{"compound": "cubic Be1 O4 W1", "space_group": "#216", "method": "DFT-PBEsol", "remark": "without LO-TO splitting", "ω_max(Γ) [cm-1]": 1076}
{"compound": "hexagonal K1 Nb1 S2", "space_group": "#194", "method": "DFT-PBEsol", "remark": "without LO-TO splitting", "ω_max(Γ) [cm-1]": 415}
{"compound": "trigonal As2 Ca1 Cd2", "space_group": "#164", "method": "PET-OMAD-S (machine-learned potential)", "remark": "without LO-TO splitting", "ω_max(Γ) [cm-1]": 188}
{"compound": "rock-salt YSe", "space_group": "Fm-3m", "method": "AM05", "remark": "without LO-TO splitting", "ω_max(Γ) [cm-1]": 212}